DFT results

first intermediate in the aqueous cleavage of the Si-Si bond of Si(GeH3)(SiH3)(OH)-SiH3 (a cluster model of SiGe) by F⁻, 3 further explicit waters, etchant at 1 mol/L, associative path; at this point: adduct; B3LYP-D4/C-PCM; interatomic distance r(Si-Si) for the bond to the departing group: 2.349 Å; new Si–F bond length: 1.802 Å; ∠(new ligand–central atom–leaving group): 93 deg
amorphous InGaZnO4 of low density (5.53 g/cm³), O atom (bonded to 2 Ga and 2 Zn at 1.86 to 2.29 Å), defect-free, quenched sample 3; r2SCAN meta-GGA (remark: such values missed their lab check; a learned potential made the glass); electric quadrupole coupling constant C_Q of the O-17 nucleus: -2.27 MHz; electric-field-gradient (EFG) asymmetry η: 0.74
gaseous Mn(OAc), name: (acetato)manganese; r2SCAN-D4//ωB97X-D3(BJ) (remark: the quintet is spin-contaminated, so the true gap may differ much); spin-state electronic energy gap (quintet minus septet): 0.85 eV
gaseous NbFCl⁺, triplet, cation of: chlorofluoroniobium; ωB97X-D3(BJ); vibrational zero-point energy: 0.083 eV
hexagonal GaN (layered, basal planes fixed flat) with site occupancies of 2.08% Be (cation) and 2.08% O (anion), fully relaxed Ga$_{47}$BeN$_{47}$O supercell, one special quasi-random structure; r2SCAN+rVV10 (remark: not checked against measurements); E − E$_{wz}$: 477.4 meV per formula unit
amorphous 1:2:1 indium-gallium-zinc oxide, In atom (bonded to 5 O; 2.62 Å from the defect) at an O vacancy holding two H (charge +2; as one H on metal and a hydroxyl; the missing O was bonded to 1 Ga and 3 Zn; nearest metals Zn at 1.8 Å, Zn at 1.9 Å, Zn at 2.1 Å, Ga at 2.4 Å and In at 3.4 Å); r2SCAN meta-GGA (remark: not checked against measurements; a learned potential made the glass; without the cell's charged background, about 0.2 eV higher per unit of positive charge; with the core hole its sign may differ); initial-state In 1s core-level binding energy shift relative to the In average in the defect-free film: 0.15 eV; initial-state In 1s core-level shift (CLS) from the same atom's binding energy in the pristine structure: 0.35 eV
zinc-blende GaP [F-43m], 300 K, relaxation-time approximation; HSE06 (partly with r2SCAN force constants) + Boltzmann transport (3- and 4-phonon and isotope scattering); phonon mean free path at 10% cumulative thermal conductivity: 70 nm; phonon mean free path at 50% cumulative thermal conductivity: 840 nm; phonon mean free path at 90% cumulative thermal conductivity: 4500 nm
bare W(110), N atom (bonded to H and 2 Si, and to W of the surface) of intact adsorbed SiMe3(NHSiMe3), coverage 0.88 per nm²; r2SCAN ΔSCF on r2SCAN+rVV10 geometries (remark: not checked against measurements; at best metastable, as a reacted form is lower); core-level N 1s binding-energy shift (relative to N bonded to H and 2 Si in gaseous SiMe3(NHSiMe3), after adding the adsorbate-free surface's work function): 0.30 eV; initial-state part of the N 1s shift (relative to N bonded to H and 2 Si in gaseous SiMe3(NHSiMe3), after adding the adsorbate-free surface's work function): 2.74 eV; final-state (screening) part of the N 1s shift (relative to N bonded to H and 2 Si in gaseous SiMe3(NHSiMe3), after adding the adsorbate-free surface's work function): -2.44 eV
rock-salt LaS [Fm-3m], r2SCAN structure; r2SCAN + Boltzmann transport with a constant mean free path (remark: not checked against measurements; without dispersion, so weakly bound layers or chains may lie too far apart); three-axis average of the transverse orbital MR at a field-mean free path product of 100 T nm: 0.14 %; three-axis average of the transverse orbital MR at a field-mean free path product of 1000 T nm: 4.0 %; orbital LMR at B × MFP = 100 T nm (mean of three axes): 0.11 %; orbital LMR at B × MFP = 1000 T nm (mean of three axes): 1.7 %
layered hexagonal (held flat) GaN with Mg on 25% of the cation sites and Si on 25% of the cation sites, stress-free, one quasi-random Ga24Mg12Si12N48 cell; DFT (PBEsol) (remark: not checked against measurements); a: 3.327 Å; lattice constant c: 4.434 Å
the reaction Mo(N(CH3)2)2(NH2)* → Mo(N(CH3)2)2(NH)* + H* on Mo/N-terminated β-Mo2N(001); optB88-vdW//rev-vdW-DF2 (remark: the same calculation in rev-vdW-DF2 missed its lab check); barrier height from the adsorbed reactant to the transition state: 1.20 eV
Rh [Fm-3m], free-standing 3.04 nm thick (100) film, 16 atomic layers, 300 K, current along [011], by projection on atomic spheres; r2SCAN meta-GGA; relative contribution of atomic layer 1 from the top to the ballistic conductance: 7.1 %; relative contribution of atomic layer 2 from the top to the ballistic conductance: 6.6 %; relative contribution of atomic layer 3 from the top to the ballistic conductance: 5.7 %; relative contribution of atomic layer 4 from the top to the ballistic conductance: 6.3 %; relative contribution of atomic layer 5 from the top to the ballistic conductance: 6.0 %; relative contribution of atomic layer 6 from the top to the ballistic conductance: 5.9 %
P21/c Hf$_{0.5}$Zr$_{0.5}$O$_{2}$ with 3.12% of the cations replaced by Gd and 3.12% by Ta, fully relaxed Hf$_{15}$Zr$_{15}$GdTaO$_{64}$ supercell, one special quasi-random structure; HSE06 hybrid DFT (remark: not checked against measurements); average high-frequency dielectric constant ε$_{∞}$: 4.40
Ta(N(CH3)2)5 adsorbed on Al-terminated Al3Ta(110); rev-vdW-DF2; zero-point energy change on adsorption (ΔZPE): 0.01 eV; net atoms-in-molecules (AIM) charge of the adsorbate: -0.10 e; adsorption-induced work function shift Δφ for a surface area of 1.86 nm² per adsorbate: -0.45 eV; maximum harmonic vibrational wavenumber of the adsorbate: 3044 1/cm
gas-phase ion-pair formation e⁻ + RhMe(CO) → Rh(CO)⁺ + CH3⁻ + e⁻; CCSD(T)//ωB97X-D3(BJ) (remark: not checked against measurements; some of this molecule's thresholds have a large triples correction); thermodynamic threshold energy at 0 K: 10.21 eV
HCOOH adsorbed on bare Ru(0001), coverage 0.99 per nm², intact; vdW-DF2 (remark: at best metastable, as a reacted form is lower in r2SCAN+rVV10); shortest interfacial O-Ru bond, adsorbate O to substrate Ru: 2.29 Å
amorphous In-Zn oxide (In:Zn = 1:5), Zn atom (bonded to 4 O; 2.42 Å from the defect) at interstitial H (charge -1; as H on metal; nearest metals Zn at 1.6 Å, Zn at 1.9 Å, Zn at 2.4 Å, Zn at 2.4 Å and Zn at 2.9 Å); LAK on r2SCAN geometries (remark: such values missed their lab check; a learned potential made the glass; usually not the lowest form at this charge); ⁶⁷Zn quadrupole coupling C_Q (eQV_zz/h): -16.6 MHz
a free-standing (112) film of 8 cation layers cut from tetragonal (P42/nmc) HfO2, indexed on a 3.6 × 3.6 × 5.2 Å cell, at +3% biaxial strain, bare; r2SCAN on r2SCAN+rVV10 geometries (remark: not checked against measurements); ΔE$_{bulk}$ of the parent crystal at the same strain vs. the strain-free m-phase (P21/c): 184.7 meV per cation
activated complex in the gas-phase reaction between HfCl$_{4}$ and cyclic NHSiH$_{2}$NHSiH$_{2}$ yielding Hf(NHSiH$_{2}$NHSiH$_{2}$Cl)Cl$_{3}$, singlet path; second reactant: a molecular model of a silazane ring of two Si; surface modeled: silicon nitride; ωB97X-D3(BJ); absolute frequency of the imaginary mode: 91 1/cm; total Hirshfeld charge of the reactant 1 fragment: -0.06 e
substitutional Cu on the Mo site in freestanding 2H-MoS$_{2}$ monolayer; r2SCAN+rVV10 (remark: such values missed their lab check); (-1/-2) charge transition level above the VBM: 2.19 eV; (-1/-2) charge transition level below the CBM: -0.43 eV; defect level ε(-1/-2) with respect to the vacuum level: -3.97 eV
H$_{2}$O$_{2}$-mediated Ge–O bond scission in the GeO$_{2}$ model cluster GeF$_{3}$-OGe(OH)$_{3}$ in water without cleavage of the etchant's O–O bond, extra explicit waters: 3, etchant: 1 M, mechanism: associative; ωB97M-V/C-PCM//B3LYP-D4 (remark: this method missed its lab check); maximum Gibbs energy rise from the reactants or any minimum to a later transition state at 25 °C: 49.7 kJ mol⁻¹; lg(k/s⁻¹) per bond from Eyring theory at 25 °C and c(etchant) = 1 mol/L: 4.1
gas-phase reaction WO2Cl2 → WOCl2 + O; PBE0-D3(BJ) (remark: not checked against measurements; a ground state's spin is unsure); bond strength as the dissociation enthalpy at T = 298 K: 659.9 kJ mol⁻¹; molar reaction entropy Δ_rS_m at 298 K and 1 bar: 160 J/(mol K)
rearranged form of amorphous SiO2 with F, one impact of a neutral 5 eV F atom, incident along the normal, aimed at a point 0.1 Å from the highest Si atom, on a line that passes 0.89 Å from F 0.8 Å above the top and 0.10 Å from Si 0.4 Å below the top, slab at 0 K; RPBE on r2SCAN geometries (remark: not checked against measurements; one trajectory, not a mean; a learned potential made the glass); lasting energy change (of the relaxed slab holding the F and whatever left it, at rest, over the untouched slab and the free projectile): -1.28 eV
RuAl(110) (clean surface), C atom (bonded to O and Co; one of 3 alike) of intact adsorbed dicobalt hexacarbonyl tert-butylacetylene, coverage 1.00 × 10¹⁴ cm⁻²; r2SCAN ΔSCF on r2SCAN+rVV10 geometries (remark: its lab check passed, but had no case like this; at best metastable, as a reacted form is lower); binding energy E$_{b}$ of the carbon 1s level with respect to the Fermi energy after calibration to one experimental line: 286.37 eV
zircon-type HfSiO$_{4}$, H interstitial next to the H interstitial ($\mathrm{H_{i}}$–$\mathrm{H_{i}}$), charge 0, atom: O with 1 Si at 1.62 Å and 2 Hf at 2.21 to 2.28 Å, 1.9 Å from the defect; HSE06 ΔSCF on r2SCAN geometries (remark: such values missed their lab check); O 1s BE shift vs. pristine crystal: -0.38 eV
tetragonal P42/nmc HfO$_{2}$ with Y and Nb substituting 12.5% and 12.5% of the cations, respectively, fully relaxed Hf$_{24}$Y$_{4}$Nb$_{4}$O$_{64}$ supercell, one special quasi-random structure; DFT (PBEsol) (remark: the same calculation in r2SCAN+rVV10 missed its lab check; the tetragonal cell is distorted, and is tetragonal only on average); ⟨ε^S⟩, static relative permittivity: 40.1; smallest principal component of the clamped static dielectric tensor: 23.6; middle eigenvalue of the static dielectric tensor at fixed strain: 43.5; highest principal static k value at fixed strain: 53.2
beta-Si3N4 [P63/m], B on Si's site next to Ti on Si's site, charge -1, Cs symmetry, local vibrational mode: the highest of 3, mostly of atoms other than the defect's B, in a phonon gap; r2SCAN meta-GGA; fractional contribution to the kinetic energy of the mode from one nitrogen atom located 1.67 Å from the defect boron: 0.31; fractional contribution to the kinetic energy of the mode from one nitrogen atom located 1.56 Å from the defect boron: 0.13; modal KE fraction (nearby Si, higher value of 2): 0.09; modal KE fraction (nearby Si, lower value of 2): 0.08; fractional contribution of the defect's boron atom to the kinetic energy of the mode: 0.06; fractional contribution to the kinetic energy of the mode from one nitrogen atom located 1.60 Å from the defect boron: 0.04
Si$_{0.5}$Ge$_{0.5}$(100)-2×1 with one H saturating the dangling bond of each dimer atom, etch step H(g) → H (on the site's neighbour Si), with none of the surface's bonds parted (the first reaction of H• near the Si-Si back bond of (*Si)2SiH2; once the site has reacted with 1 H2), at a site with one Si that starts bonded to Si at 2.35, Si at 2.36, Si at 2.39 and Ge at 2.41 Å, 1.22 nm² cell; r2SCAN+rVV10 (remark: this method missed its lab check on barriers; another bond may react more easily; no saddle was found; one random arrangement of the alloy; semilocal DFT tends to lower or remove radicals' barriers); E$_{a}$ from the start of the path: 0.00 eV
the gas-phase reaction Li(OMe) → Li + OMe; PBE0-D3(BJ) (remark: not checked against measurements); bond strength as the dissociation enthalpy at T = 298 K: 345.4 kJ mol⁻¹; molar reaction entropy Δ_rS_m at 298 K and 1 bar: 120 J/(mol K)
Mg in place of one Cu atom 3.6 Å below the Cu(100) surface; RPBE on rescaled rev-vdW-DF2 geometries (remark: the same calculation in rev-vdW-DF2 missed its lab check on pure metals); Mg-for-Cu substitution energy vs. solid magnesium and copper: -0.14 eV; energy of segregation from the corresponding site 5.4 Å deep to this site (negative if favorable): -0.01 eV
CaMgSi$_{2}$O$_{6}$ with an amorphous structure, reaction Mg-O + H2O → Mg-OH + H-O of one molecule with one Mg-O bond, at one 1.97 Å bond picked as typical, with the attacked Mg bonded to 6 O, and the leaving O to 1 Si, 1 Mg and 1 Ca at angles of 101° and 129° to the bond; PBE0-D3(BJ) on r2SCAN+rVV10 geometries (remark: a learned potential made the glass; the attacked bond doesn't fully break); calculated E$_{g}$ (Γ point, TS): 6.27 eV; calculated product-state energy gap of the cell at the Gamma point: 6.14 eV
Mo(110) (clean surface), surface Mo atom (bonded to 10 Mo, and to Cl and Mo of the adsorbate; 0.1 Å above the adsorbate-free surface's top heavy atom) beside the adsorbed product of the step MoO2Cl* → MoO2* + Cl* (earlier: MoO2Cl2 dissociates at its bond to Cl), coverage 0.89 × 10¹⁴ cm⁻²; r2SCAN+rVV10 (remark: the product may have lower forms); shortest Mo-Mo bond distance: 2.59 Å; longest Mo-Mo bond distance: 3.22 Å; Mo(surface)-Cl(adsorbate) bond distance: 2.52 Å; Mo–Mo_ads bond length: 3.26 Å